{"formula": "wurtzite AlN with Li on 8.33% of the cation sites and Hf on 16.7% of the cation sites", "case": "stress-free, one quasi-random Al36Hf8Li4N48 cell", "xc": "HSE06 hybrid DFT", "remark": "the same calculation in r2SCAN+rVV10 missed its lab check", "electromechanical coupling kt² [%]": 19.7}
{"formula": "gas-phase dissociative electron attachment e⁻ + TiMeF3 → TiMeF2⁻ + F", "xc": "CCSD(T)//ωB97X-D3(BJ)", "remark": "not checked against measurements; a ground state's spin is unsure", "thermochemical threshold energy at 0 K [eV]": 5.31}
{"formula": "NH2-covered Si-terminated CoSi2(111)", "case": "1.12 nm² cell", "xc": "r²SCAN+rVV10//rev-vdW-DF2", "remark": "not checked against measurements; the surface itself rearranges", "mean formation energy per adsorbate (9.9 per nm², against NH3(g) and H2(g)) [eV]": -0.70, "mean formation energy per adsorbate (11.7 per nm², against NH3(g) and H2(g)) [eV]": -0.61, "mean formation energy per adsorbate (12.6 per nm², against NH3(g) and H2(g)) [eV]": -0.49, "mean formation energy per adsorbate (16.1 per nm², against NH3(g) and H2(g)) [eV]": -0.05}
{"formula": "NH3* → NH2* + H* on Mo(110) precovered with 7.1 CO/nm²", "case": "1.12 nm² cell", "xc": "rev-vdW-DF2", "remark": "this method missed its lab check on clean surfaces' barriers; the layer rearranges into a higher form than its reference, and a lower one may exist", "activation barrier from the adsorbed reactant [eV]": 1.06, "reverse activation barrier from the separately adsorbed products [eV]": 1.40, "energy of the transition state less that on the clean surface, both relative to the gas [eV]": -0.02}
{"formula": "reduced-density amorphous InGaZnO4 (ρ = 4.75 g cm⁻³)", "case": "O atom (bonded to 1 In and 3 Zn; 3.28 Å from the defect) at an O vacancy holding one H (charge -1; as H on metal; the missing O was bonded to 3 In; nearest metals In at 1.6 Å, In at 1.9 Å, In at 2.1 Å, Zn at 3.0 Å and Zn at 3.3 Å)", "xc": "HSE06 on r²SCAN geometries", "remark": "such values missed their lab check; a learned potential made the glass; it may ionize in a larger cell; metals trap two of the electrons, and in HSE06 such forms are almost never as stable as charge +1", "quadrupole coupling C_Q of ¹⁷O [MHz]": 2.53}
{"formula": "bare Rh(111)", "case": "etch step XeF2(g) → F (on 3 Rh) + XeF (on 1 Rh) (XeF2 breaking its Xe-F bond), 0.99 nm² cell", "xc": "RPBE//r²SCAN+rVV10", "remark": "not checked against measurements; its electronic state is in doubt; r2SCAN+rVV10's magnetism here may be an artefact", "reaction energy (from the separated reactants to the product) [eV]": -1.13}
{"formula": "Si(CH3)3N(CH3)2(ads) on clean Pd(111)", "case": "coverage 0.95 per nm², intact", "xc": "rev-vdW-DF2", "remark": "the same calculation in r2SCAN+rVV10 missed its lab check", "adsorption energy (negative if bound) [eV]": -1.21}
{"formula": "the L12 Al3Sc(111) / one sheet of graphene / L12 Al3Sc(111) junction", "case": "listed from the bottom up, matched at 3:16:3 surface cells, strained by up to 0.9%, each crystal's close-packed rows turned from the last one's by 30° then 30°, the two leads aligned, taking the sheet's zigzag rows", "xc": "r²SCAN+rVV10", "remark": "an idealized interface", "interlayer spacing (between the lower Al3Sc and the graphene) [Å]": 3.68, "shortest Al-C distance (between the lower Al3Sc and the graphene) [Å]": 3.70, "shortest Sc-C distance (between the lower Al3Sc and the graphene) [Å]": 3.84}